First-principles data

* Nb3VN4 in P-6m2, C substituting for N (next to 6 Nb), 25% C: r²SCAN D(E) averaged from about 0.4 eV below to about 0.4 eV above EF 0.341 states/eV per atom
* Au1 In1 Sb2 in R3m: GGA-PBE D(E) averaged from about 0.4 eV below to about 0.4 eV above EF 0.644 states/eV per atom
* pyrite-type PdSe₂, neutral vacancy on the Pd sublattice, supercell of 24 atoms: GGA-PBEsol D(E) averaged from about 0.4 eV below to about 0.4 eV above EF 0.565 states/eV per atom
* In2AsBi, Se substituting for As in a sheet, 11.1% Se: GGA-PBEsol D(E) averaged from about 0.4 eV below to about 0.4 eV above EF 0.250 states/eV per atom